Simulation summary

| crystal | space group | case | method | remark | result | measured |
|---|---|---|---|---|---|---|
| rhombohedral Y₈SiBi₃Te₄ | R3̄m | neutral point defect Va_{Te} (site 2 of 2), 32-atom host supercell, chemical potentials taken from the elemental phases | DFT (r2SCAN) | - | E_form 4.18 eV | - |
| Pb4SnSSe4 | I4/m | (100) surface, 9.5 Å film | MS-B86bl | doubtful: it includes the strain energy of another functional's geometry | surface energy σ 0.20 J m⁻² | - |
| rhombohedral Sr₃CaIrO₆ | R3̄c | point defect P_{O}, 1/24 substitution | DFT-PBEsol | - | substitution energy 4.98 eV | - |
| cubic BaSrZnWO₆ | F4̄3m | neutral point defect Va_{Ba}, 40-atom supercell | DFT (r2SCAN) | - | mean radial displacement of the defect's first coordination shell (positive outward) 0.044 Å; largest host-atom relaxation distance 0.100 Å | - |
| ZrW4Mo5 | P4/mmm | (110) surface, 4.5 Å film | hybrid DFT (HSE06) | - | calculated bandgap energy 0.00 eV | - |
| tetragonal ScZrTiAl | P4/nmm | neutral point defect Zr_{Ti}, 32-atom host supercell, chemical potentials taken from the elemental phases | DFT (LDA) | doubtful: it includes the strain energy of another functional's geometry | E_form -0.24 eV | - |
| ceria (CeO2) | Fm-3m | (110) surface, 9.5 Å film | PBEsol+D3(BJ)+U | doubtful: it includes the strain energy of another functional's geometry | surface energy σ 1.71 J m⁻² | CeO2 (Fm-3m): mean surface energy = 0.86 J/m² (surface enthalpy, hydrated surface, averaged over facets, calorimetry on nanoparticles) |
| tetragonal TaAu₅ | P4/mmm | (1 1 0) facet, t_film = 8.2 Å | HLE17 | - | work function φ 5.22 eV | - |
| rhombohedral MgPd₃In₃ | R3̄m | neutral point defect Va_{Pd}, 28-atom host supercell, chemical potentials taken from the elemental phases | hybrid DFT (HSE06) | doubtful: it includes the strain energy of another functional's geometry | E_form 1.47 eV | - |
| rhombohedral Cu₂Sn₃ | R3̄c | (0001) facet, t_film = 5.2 Å | HISS | - | N(E) within ~0.2 eV of E_F 0.322 states/eV per atom | - |
| orthorhombic CrAs₂ | Pnn2 | neutral point defect Cr_{As}, 36-atom supercell | DFT-PBEsol | - | calculated energy separation between the highest filled and lowest empty states 0.000 eV | - |
| Na2Li2PbSb2 | R-3m | - | DFT (r2SCAN) | - | E_form -0.52 eV/atom | - |
| Zr2Hf2S6TeSe | Cm | - | DFT (LDA) | doubtful: it includes the strain energy of another functional's geometry | ΔH_mix relative to ZrHfS₃Se (Cm) and ZrHfS₃Te (Cm) -1.259 meV atom⁻¹ | - |
| orthorhombic Mo₃W₅Cr | Imm2 | - | r2SCAN+rVV10 | - | N(E) within ~0.4 eV of E_F 0.517 states/eV per atom; ΔH_mix relative to Mo₈Cr (I4/mmm) and W₈Cr (I4/mmm) -3.061 meV atom⁻¹ | - |
| GeS | - | point defect In_{Ge} in a sheet, 1/16 substitution | DFT (r2SCAN) | - | a-axis length 3.487 Å; thickness d from the bottommost to the topmost atom 1.483 Å; average distance from the dopant site to its 3 nearest neighbors 2.519 Å; relative variation of the area per atom 1.769 % | - |
| monoclinic Mg₃GeSi₄N₈ | C2 | neutral point defect Va_{Si} (site 2 of 3), 32-atom supercell | r2SCAN+D3(BJ) | - | calculated largest E_g near the Fermi energy 0.631 eV; calculated energy separation between the highest filled and lowest empty states 0.631 eV | - |